| crystal | space group | functional | remark | result |
|---|---|---|---|---|
| Ca2NiIrZn | Imm2 | r2SCAN | - | mean Bader charge (Ca) 1.31 e; mean Bader charge (Ni) -0.75 e; mean Bader charge (Ir) -1.68 e; mean Bader charge (Zn) -0.19 e |
| strontium chromium selenide (SrCr4Se8) | R-3m, rhombohedral | r2SCAN+rVV10 | - | magnetisation 0.38 T; spin polarisation at Fermi level 71 % |
| ZrTiMoRh | P4mm | r2SCAN | - | mean interband ε2 from 800 to 2500 nm 53 |
| palladium gold oxide (Pd2AuO4) | I4_1/a, tetragonal | HSE06 | - | calculated band gap 0.00 eV |
| Sr3Pd2Cu4 intermetallic | C2/m, monoclinic | r2SCAN | - | permittivity at 633 nm (ε1) 0.89; permittivity at 633 nm (ε2) 12 |
| strontium titanium oxide (Sr2Ti7O16) | R-3, rhombohedral | GW (G0W0 from r2SCAN) | - | calculated least direct gap 4.22 eV; quasiparticle weight at valence top 0.73; quasiparticle weight at conduction bottom 0.73; calculated band gap with spin-orbit coupling 4.16 eV; calculated least direct gap with spin-orbit coupling 4.22 eV |
| Ca3Mg7In4 | C2/m | r2SCAN | - | volume 26.0 Å³ per atom |
| indium iodate | R-3, rhombohedral | r2SCAN+rVV10 | - | energy above hull 0.0 meV/atom; cohesive energy 3.17 eV/atom; density 5.54 g/cm³; formation energy with spin-orbit coupling -0.647 eV/atom |
| Sr2(C2HO4)2(C2O4)·2H2O | P2_1/c, monoclinic | r2SCAN+rVV10 | - | electrons per atom (filled shells, H 1s) 0.4; band centre from the valence band top (filled shells, H 1s) -7.25 eV; electrons per atom (filled shells, C 2p) 1.8; band centre from the valence band top (filled shells, C 2p) -6.21 eV; electrons per atom (filled shells, O 2p) 4.7; band centre from the valence band top (filled shells, O 2p) -3.48 eV |
| Ag6In2Al intermetallic | C2/c, monoclinic | r2SCAN | - | volume 18.4 Å³ per atom |
| lanthanum tantalum nitride (LaTaN2) | R-3m, rhombohedral | r2SCAN | - | interband ε2 (0.5 eV) 54; interband ε2 (0.75 eV) 24; interband ε2 (1 eV) 22; interband ε2 (1.25 eV) 21; interband ε2 (1.5 eV) 24; interband ε2 (2 eV) 7.9 |
| Mg2Rh3As | R-3m | r2SCAN | - | mean Bader charge (Mg) 1.60 e; mean Bader charge (Rh) -0.99 e; mean Bader charge (As) -0.23 e |
| wurtzite cadmium telluride | P6_3mc, hexagonal | r2SCAN+rVV10 | - | distance to the next valence band 0.00 eV |
| Sr5ZnGa6S15 | Ama2 | r2SCAN | - | electron density of states mass 0.40 m_e; effective density of conduction states at 300 K 6.2e+18 per cm³; distance to the next conduction band 0.37 eV; hole mass 2.4 m_e; hole density of states mass 4.0 m_e; effective density of valence states at 300 K 2e+20 per cm³ |
| aluminum vanadate | P6_3mc, hexagonal | r2SCAN | - | electron mass (in the ab plane) 5.0 m_e; electron mass (along c) 2.7 m_e |
| AgTi6S12 | C2/m | r2SCAN | metallic, and in good metals electrons carry most of the heat | bulk over shear modulus 1.70; longitudinal sound speed 4.56 km/s; transverse sound speed 2.62 km/s; mean sound speed 2.91 km/s; Debye temperature 318 K; minimum lattice thermal conductivity 0.73 W/(m K) |